Simulation summary

HSE gives Nb₅Mo₄(110) [I4/mmm] (6.8 Å film) a WF of 4.64 eV.

HISS gives MgIn₃Sn₂(010) [Cmmm] (7.1 Å film) a WF of 4.16 eV.

HSE gives the (11-20) surface of HfAuIn [P-6m2] (11.7 Å film) a WF of 4.40 eV.

r²SCAN predicts that HfNiAuAl(101̄0) [P3̄m1] (11.0 Å film) has a WF of 3.93 eV.

HSE gives LaPdHg(101̄0) [P6̄2m] (6.7 Å film) a WF of 2.99 eV.

r²SCAN gives CoCuSn₄(112̄0) [R3̄m] (8.8 Å film) a WF of 4.36 eV.

mBEEF predicts that a (100) film of HfTa2Al2 (about 11 Å thick (on the ordered crystal's own axes), with Mg for the outermost Al) has a WF of 3.88 eV.

HSE gives the (110) surface of MoAs2 [C2/m] (12.1 Å film) a WF of 4.76 eV.

vdW-DF2 gives Mg₄NiO₅(100) [C2/m] (12.8 Å film) a WF of 4.52 eV.

HSE gives half-Heusler YbPdBi(110) (4.7 Å film) a WF of 3.66 eV.

HSE gives Zr₃IrGa₅(101̄0) [P6̄2m] (23.0 Å film) a WF of 3.59 eV.

HSE predicts that RbO₈(100) [C2/m] (7.0 Å film) has a WF of 5.29 eV.

HSE predicts that Ti₅RhSb₂(101) [I4/mcm] (11.5 Å film) has a WF of 3.77 eV.

GGA-PBEsol gives CoCuIn₃(112̄0) [P3m1] (4.4 Å film) a WF of 4.24 eV.

v2-sregTM predicts that the (110) surface of Hf3SiN [Cmcm] (12.9 Å film) has a WF of 3.82 eV.

r²SCAN gives Y₂NiGe₆(010) [Amm2] (7.9 Å film) a WF of 4.21 eV.